{"compound": "Co(CO)(NO)* dissociation to Co(NO)* + CO* on Si-precovered CoSi(100) (Co/Si termination, 15.4 Si adatoms nm⁻²)", "system": "1.17 nm² surface supercell", "method": "RPBE//rev-vdW-DF2", "remark": "the surface itself rearranges; the layer rearranges into a higher form than its reference, and a lower one may exist", "E_a from the adsorbed reactant [eV]": 0.74}